Relaxed structures from a DFT study of the etch step SF4(g) → F (on 2 In) + SF3 (on 1 O) (SF4 breaking its S-F bond) on bare bixbyite In2O3(111)

They can include metastable forms, forms that only their symmetry keeps from distorting, and reference structures, such as a clean host or a free molecule. Many lattices were held, and may come from another functional. Learned potentials proposed many of the starting structures, and made any amorphous part.

A slab (4 F, 48 In, 72 O and 1 S atoms), relaxed in r2SCAN+rVV10 with the first 40 atoms held:
125
Lattice="14.3236 0 0 -7.1618 12.4046 0 0 0 25" pbc="T T F"
O -0.072 6.263 6
O 1.769 9.211 6
O -1.705 9.331 6
O 3.417 6.011 6.369
O -3.668 6.436 6.37
O 0.243 12.359 6.369
O 10.505 0.03 6.508
O 8.788 2.981 6.468
O 1.933 3.287 6.508
O 5.347 3.3 6.468
O 7.343 6.12 6.468
O 9.039 9.083 6.508
In -0.003 8.268 6.784
In 6.966 1.944 6.857
In 9.152 5.06 6.857
In 5.36 5.396 6.857
In -1.804 5.543 6.966
In 3.259 8.071 6.965
In -1.463 11.191 6.966
In 10.611 2.016 7.104
In 3.6 2.203 7.105
In 1.517 5.307 7.093
In 7.267 8.181 7.105
In -3.327 8.433 7.094
In 1.802 11.065 7.093
In 0.326 2.225 7.333
In -5.4 11.005 7.333
In 5.066 11.575 7.333
O 1.904 0.682 7.372
O 12.775 1.308 7.37
O 6.798 10.41 7.373
O 5.116 0.781 7.595
O 11.085 4.04 7.595
O 5.277 7.579 7.595
O -0.346 4.232 7.854
O 3.665 9.989 7.854
O -3.326 10.585 7.854
O 1.596 7.308 8.069
O -1.633 7.364 8.07
O 0.03 10.133 8.069
O 7.209 2.215 8.959
O 5.446 5.041 8.962
O 8.806 5.156 8.962
O 10.524 1.81 9.245
O 3.463 2.395 9.238
O 7.503 8.195 9.234
O 1.914 4.884 9.396
O -3.917 8.292 9.372
O 1.975 11.645 9.357
O 0.28 1.973 9.49
O -5.598 11.14 9.481
O 5.301 11.675 9.469
In 5.607 7.091 9.745
In 2.043 0.835 9.823
In 5.341 1.296 9.766
In 10.53 3.98 9.767
In 6.862 10.212 9.81
In 12.562 1.322 9.925
In -0.013 4.131 10.001
In 7.156 4.136 9.99
In -3.575 10.335 9.977
In 3.577 10.33 9.956
In -2.047 7.435 10.125
In 0.307 10.447 10.138
In 8.698 1.148 10.172
In 3.772 4.291 10.217
In 1.734 6.958 10.156
In 8.977 6.971 10.204
O -0.311 6.282 10.516
O 5.207 8.996 10.534
O -1.583 9.519 10.483
O 12.378 3.359 10.649
O 1.914 9.03 10.574
O -3.266 12.381 10.592
O 6.803 0.065 10.708
O 10.857 5.872 10.732
O 3.797 6.461 10.736
O 5.495 3.126 11.009
O 8.864 3.241 11
O 7.101 6.072 11.007
O 1.633 0.936 11.879
O 7.086 10.556 11.906
O 12.639 0.858 12.019
O 3.701 10.709 12.028
O 0.318 4.028 12.135
O -3.851 10.095 12.102
O 8.992 0.723 12.279
O 3.212 4.24 12.386
O 9.197 7.488 12.37
O 0.318 10.293 12.5
O -1.922 7.58 12.621
In -1.774 9.662 12.629
In -0.318 6.052 12.668
O 1.53 7.028 12.656
In 5.38 9.471 12.715
In 2.139 9.322 12.797
In 7.053 0.072 12.867
In -1.576 2.932 12.925
In 10.72 6.065 12.871
In 3.639 6.281 12.875
In -3.823 12.257 12.866
In 1.786 2.748 13.027
In 8.631 9.484 13.001
In 0.044 0.034 13.103
In 10.859 0.128 13.113
In 8.928 2.875 13.106
In 5.152 3.225 13.12
In 7.344 6.309 13.117
O 6.953 2.149 13.503
O -1.946 4.968 13.481
O 8.966 4.971 13.513
O 5.5 5.314 13.5
O 3.828 8.266 13.473
O -1.893 11.584 13.474
O 3.645 1.845 13.621
O 6.927 8.317 13.617
O 10.845 2.207 13.664
O -5.475 11.36 13.948
O 0.047 1.984 13.986
O 5.443 11.345 14.163
F 2.47 11.105 14.279
S 5.158 11.002 15.79
F 11.703 0.053 15.947
F 6.675 11.287 16.102
F 4.951 10.873 17.472

A slab (4 F, 48 In, 72 O and 1 S atoms), relaxed in r2SCAN+rVV10 with the first 40 atoms held:
125
Lattice="14.3236 0 0 -7.1618 12.4046 0 0 0 25" pbc="T T F"
O -0.072 6.263 6
O 1.769 9.211 6
O -1.705 9.331 6
O 3.417 6.011 6.369
O -3.668 6.436 6.37
O 0.243 12.359 6.369
O 10.505 0.03 6.508
O 8.788 2.981 6.468
O 1.933 3.287 6.508
O 5.347 3.3 6.468
O 7.343 6.12 6.468
O 9.039 9.083 6.508
In -0.003 8.268 6.784
In 6.966 1.944 6.857
In 9.152 5.06 6.857
In 5.36 5.396 6.857
In -1.804 5.543 6.966
In 3.259 8.071 6.965
In -1.463 11.191 6.966
In 10.611 2.016 7.104
In 3.6 2.203 7.105
In 1.517 5.307 7.093
In 7.267 8.181 7.105
In -3.327 8.433 7.094
In 1.802 11.065 7.093
In 0.326 2.225 7.333
In -5.4 11.005 7.333
In 5.066 11.575 7.333
O 1.904 0.682 7.372
O 12.775 1.308 7.37
O 6.798 10.41 7.373
O 5.116 0.781 7.595
O 11.085 4.04 7.595
O 5.277 7.579 7.595
O -0.346 4.232 7.854
O 3.665 9.989 7.854
O -3.326 10.585 7.854
O 1.596 7.308 8.069
O -1.633 7.364 8.07
O 0.03 10.133 8.069
O 7.218 2.197 8.977
O 5.457 5.047 8.971
O 8.806 5.141 8.973
O 10.513 1.814 9.247
O 3.478 2.387 9.244
O 7.49 8.197 9.243
O 1.933 4.869 9.371
O -3.916 8.291 9.376
O 1.974 11.653 9.39
O 0.313 1.991 9.47
O -5.598 11.134 9.473
O 5.282 11.672 9.471
In 2.044 0.822 9.836
In 5.352 1.291 9.775
In 12.587 1.352 9.845
In 10.526 3.982 9.772
In 5.604 7.123 9.766
In 6.853 10.214 9.852
In -0.002 4.138 9.975
In 7.162 4.13 10.009
In -3.584 10.331 9.981
In 3.58 10.339 9.985
In 1.738 6.916 10.124
In -2.048 7.439 10.127
In 0.302 10.46 10.123
In 8.718 1.15 10.237
In 3.791 4.285 10.205
In 8.972 6.974 10.214
O -0.309 6.285 10.498
O 1.871 9 10.5
O -1.565 9.532 10.499
O -1.929 3.399 10.586
O 5.174 9.025 10.6
O -3.247 12.37 10.584
O 10.851 5.878 10.735
O 3.799 6.46 10.73
O 6.835 0.073 10.764
O 5.514 3.113 11.036
O 8.865 3.211 11.05
O 7.102 6.069 11.015
O 1.608 0.877 11.881
O 12.753 0.927 11.883
O 7.135 10.519 11.904
O 0.35 4.035 12.099
O -3.843 10.08 12.107
O 3.485 10.704 12.11
O 9.017 0.722 12.443
O 3.205 4.248 12.373
O 9.206 7.48 12.381
In -0.323 6.047 12.642
O 1.546 6.97 12.608
O -1.909 7.585 12.603
In 2.092 9.111 12.644
In -1.773 9.661 12.643
O 0.356 10.256 12.622
In 7.069 0.039 12.899
In -1.48 2.957 12.854
In 10.73 6.064 12.876
In 3.698 6.277 12.869
In 5.362 9.603 12.886
In -3.849 12.224 12.862
In 11.082 0.194 13.024
In 1.785 2.706 12.991
In 8.624 9.467 13.026
In 5.066 3.256 13.126
In 7.356 6.317 13.124
In 9.057 2.874 13.176
In 7.165 12.388 13.194
O -1.922 4.981 13.467
O 8.982 4.967 13.533
O 5.515 5.31 13.505
O 3.811 8.257 13.482
O -1.886 11.589 13.47
O 3.633 1.811 13.552
O 6.92 2.208 13.587
O 10.995 2.252 13.559
O 6.916 8.302 13.628
O 0.077 1.993 13.981
O -5.454 11.327 13.986
O 5.397 11.445 13.99
F 8.801 1.998 15.342
F 6.748 0.955 15.638
S 7.058 2.517 15.57
F 5.376 2.792 15.635
F 7.191 2.505 17.183
